Task: estimate the DFT (r2SCAN) result for a-Ge0.05Sb0.38Se0.57 (remark: a learned potential made the glass).
Answer: static relative permittivity 24.8

Task: estimate the DFT (r2SCAN) result for amorphous boron aluminum oxynitride (Al/(B+Al) = 0.33, N/(N+O) = 0.32) (remark: a learned potential made the glass).
Answer: static relative permittivity 5.74

Q: What does DFT (r2SCAN) give for amorphous In80W13Sn7 oxide (remark: a learned potential made the glass)?
A: The static relative permittivity is 15.5.

Task: estimate the DFT (r2SCAN) result for a-Al0.71Si0.18Na0.11O1.48 (remark: a learned potential made the glass).
Answer: static relative permittivity 6.89

Task: estimate the DFT (r2SCAN) result for a-Ge0.34As0.26Te0.4 (remark: a learned potential made the glass).
Answer: static relative permittivity 23.8

Q: What does DFT (r2SCAN) give for a-Zn0.42In0.29Mg0.29O1.145 (remark: a learned potential made the glass)?
A: The static relative permittivity is 12.9.

Q: What does DFT (r2SCAN) give for a-Ta0.6Hf0.22Sr0.18O2.12 (remark: a learned potential made the glass)?
A: The static relative permittivity is 17.0.

Task: estimate the DFT (r2SCAN) result for a-Ta0.79Si0.12La0.09O2.35 (remark: a learned potential made the glass).
Answer: static relative permittivity 16.2

Q: What does DFT (r2SCAN) give for amorphous Zr63Hf25Lu12 oxynitride with 50% N (remark: a learned potential made the glass)?
A: The static relative permittivity is 28.1.

Task: estimate the DFT (r2SCAN) result for a-La0.52Nb0.33Hf0.15O1.905 (remark: a learned potential made the glass).
Answer: static relative permittivity 21.3

Q: What does DFT (r2SCAN) give for amorphous Hf61La39 oxynitride with 39% N (remark: a learned potential made the glass)?
A: The static relative permittivity is 24.9.

Task: estimate the DFT (r2SCAN) result for a-Ge0.08Se0.92 (remark: a learned potential made the glass).
Answer: static relative permittivity 7.87

Task: estimate the DFT (r2SCAN) result for a-Ag0.24Si0.1Sb0.13Se0.53 (remark: a learned potential made the glass).
Answer: static relative permittivity 19.2

Task: estimate the DFT (r2SCAN) result for amorphous Si70Ba25Al5 oxynitride with 65% N (remark: a learned potential made the glass).
Answer: static relative permittivity 10.7

Q: What does DFT (r2SCAN) give for amorphous silicon zirconium oxynitride (Zr/(Si+Zr) = 0.07, N/(N+O) = 0.49) (remark: a learned potential made the glass)?
A: The static relative permittivity is 7.18.

Q: What does DFT (r2SCAN) give for amorphous silicon zirconium lanthanum oxynitride (Zr/(Si+Zr+La) = 0.19, La/(Si+Zr+La) = 0.15, N/(N+O) = 0.16) (remark: a learned potential made the glass)?
A: The static relative permittivity is 10.6.

Task: estimate the DFT (r2SCAN) result for a-Hf0.47Al0.4La0.13O1.735 (remark: a learned potential made the glass).
Answer: static relative permittivity 15.2

Q: What does DFT (r2SCAN) give for a-Ta0.67Ge0.33O2.335 (remark: a learned potential made the glass)?
A: The static relative permittivity is 12.7.

Q: What does DFT (r2SCAN) give for amorphous silicon boron oxynitride (B/(Si+B) = 0.1, N/(N+O) = 0.25) (remark: a learned potential made the glass)?
A: The static relative permittivity is 4.55.

Q: What does DFT (r2SCAN) give for a-Ge0.09As0.3Se0.61 (remark: a learned potential made the glass)?
A: The static relative permittivity is 10.4.

Task: estimate the DFT (r2SCAN) result for a-In0.57Zn0.22Sn0.13Ga0.08O1.455 (remark: a learned potential made the glass).
Answer: static relative permittivity 15.0

Task: estimate the DFT (r2SCAN) result for a-Hf0.4Te0.6O2 (remark: a learned potential made the glass).
Answer: static relative permittivity 16.7

Task: estimate the DFT (r2SCAN) result for a-Sb0.4Se0.23S0.37 (remark: a learned potential made the glass).
Answer: static relative permittivity 24.2

Task: estimate the DFT (r2SCAN) result for a-Hf0.59Ti0.31Si0.1O2 (remark: a learned potential made the glass).
Answer: static relative permittivity 19.0

Q: What does DFT (r2SCAN) give for amorphous Si78Ca22 oxynitride with 54% N (remark: a learned potential made the glass)?
A: The static relative permittivity is 8.86.

Task: estimate the DFT (r2SCAN) result for amorphous Si60Al23Y17 oxide (remark: a learned potential made the glass).
Answer: static relative permittivity 6.51

Q: What does DFT (r2SCAN) give for amorphous Zr-Sr-Ta-O (cation ratio Zr:Sr:Ta = 80:10:10) (remark: a learned potential made the glass)?
A: The static relative permittivity is 23.1.

Q: What does DFT (r2SCAN) give for a-Ti0.68Zr0.32O2 (remark: a learned potential made the glass)?
A: The static relative permittivity is 27.8.

Q: What does DFT (r2SCAN) give for a-Sn0.05Ge0.31As0.22Se0.42 (remark: a learned potential made the glass)?
A: The static relative permittivity is 18.0.

Q: What does DFT (r2SCAN) give for a-Zr0.77Y0.23O1.89 (remark: a learned potential made the glass)?
A: The static relative permittivity is 21.2.

Task: estimate the DFT (r2SCAN) result for a-Al0.68Si0.21Hf0.11O1.66 (remark: a learned potential made the glass).
Answer: static relative permittivity 7.70

Task: estimate the DFT (r2SCAN) result for amorphous In38Sn36Ga18Al8 oxide (remark: a learned potential made the glass).
Answer: static relative permittivity 14.7